Calculated properties

We ran r²SCAN on Ti5Ta2Pd (Fmm2) and found that its plasma frequency is 3.79 eV, its Fermi velocity v_F (rms) is 2.96 ×10⁵ m/s, its electrical resistivity times electron MFP is 11.1 ×10⁻¹⁶ Ω m², its minimum plasma frequency is 3.46 eV, its highest plasma frequency ω_p in any direction is 4.20 eV and its electrical resistivity times electron mean free path (ρ·λ) for transport along the best axis is 8.99 ×10⁻¹⁶ Ω m².
We ran r²SCAN on Y2Sc3S6 (C2/m) and found that its plasma frequency is 4.17 eV, its Fermi velocity v_F (rms) is 5.68 ×10⁵ m/s, its electrical resistivity times electron MFP is 16.7 ×10⁻¹⁶ Ω m², its minimum plasma frequency is 3.80 eV, its highest plasma frequency ω_p in any direction is 4.52 eV and its electrical resistivity times electron mean free path (ρ·λ) for transport along the best axis is 14.3 ×10⁻¹⁶ Ω m².
We ran r²SCAN on CaAu4Al2 (I4/mmm) and found that its plasma frequency is 5.64 eV, its Fermi velocity v_F (rms) is 8.86 ×10⁵ m/s, its electrical resistivity times electron MFP is 14.3 ×10⁻¹⁶ Ω m², its minimum plasma frequency is 4.97 eV, its highest plasma frequency ω_p in any direction is 5.94 eV and its electrical resistivity times electron mean free path (ρ·λ) for transport along the best axis is 12.8 ×10⁻¹⁶ Ω m².
We ran r²SCAN on Sr2Pd3PtSb4 (P-4m2) and found that its plasma frequency is 3.97 eV, its Fermi velocity v_F (rms) is 5.67 ×10⁵ m/s, its electrical resistivity times electron MFP is 19.5 ×10⁻¹⁶ Ω m², its minimum plasma frequency is 2.24 eV, its highest plasma frequency ω_p in any direction is 4.59 eV and its electrical resistivity times electron mean free path (ρ·λ) for transport along the best axis is 15.0 ×10⁻¹⁶ Ω m².
We ran r²SCAN on Y4CNS2 (P-3m1) and found that its plasma frequency is 3.09 eV, its Fermi velocity v_F (rms) is 5.16 ×10⁵ m/s, its electrical resistivity times electron MFP is 27.6 ×10⁻¹⁶ Ω m², its minimum plasma frequency is 1.08 eV, its highest plasma frequency ω_p in any direction is 3.71 eV and its electrical resistivity times electron mean free path (ρ·λ) for transport along the best axis is 19.7 ×10⁻¹⁶ Ω m².
When Zr2Au (I4/mmm) is calculated with r²SCAN, the plasma frequency is 3.66 eV, the Fermi velocity v_F (rms) is 5.17 ×10⁵ m/s, the electrical resistivity times electron MFP is 20.3 ×10⁻¹⁶ Ω m², the minimum plasma frequency is 3.55 eV, the highest plasma frequency ω_p in any direction is 3.72 eV and the electrical resistivity times electron mean free path (ρ·λ) for transport along the best axis is 19.6 ×10⁻¹⁶ Ω m².
We ran r²SCAN on Ca2IrCuN (P4/mmm) and found that its plasma frequency is 4.75 eV, its Fermi velocity v_F (rms) is 6.67 ×10⁵ m/s, its electrical resistivity times electron MFP is 15.4 ×10⁻¹⁶ Ω m², its minimum plasma frequency is 2.99 eV, its highest plasma frequency ω_p in any direction is 7.07 eV and its electrical resistivity times electron mean free path (ρ·λ) for transport along the best axis is 7.32 ×10⁻¹⁶ Ω m².
We ran r²SCAN on SrLaIn6 (Pmm2) and found that its plasma frequency is 3.83 eV, its Fermi velocity v_F (rms) is 6.21 ×10⁵ m/s, its electrical resistivity times electron MFP is 22.7 ×10⁻¹⁶ Ω m², its minimum plasma frequency is 2.58 eV, its highest plasma frequency ω_p in any direction is 4.56 eV and its electrical resistivity times electron mean free path (ρ·λ) for transport along the best axis is 17.4 ×10⁻¹⁶ Ω m².